monoclinic Ge3SiO8 (C2), neutral Si_Ge (site 1 of 2), 24-atom cell, from the pure elements by DFT-PBE -> defect formation enthalpy ΔHf -3.57 eV
tetragonal Ba2TiPbO6 (P4mm), neutral V_Ba, 30-atom cell, from the pure elements by SevenNet-l3i5 (machine-learned potential) -> defect formation enthalpy ΔHf 7.90 eV
hexagonal Co2Al5 (P6_3/mmc), neutral V_Co (12-fold site), 28-atom cell, Al-rich by PET-MAD-S 1.6 (machine-learned potential) -> defect formation enthalpy ΔHf 0.77 eV
monoclinic Zn6S2Se3Te (Pm), neutral Se_i, 24-atom cell, from the pure elements by DFT-PBEsol -> defect formation enthalpy ΔHf 2.30 eV